Q: What does SCAN give for Pb$_2$GeSiP$_4$ (I$\bar{4}$) (remark: doubtful: it includes the strain energy of another functional's geometry)?
A: The formation enthalpy is 0.05 eV/atom.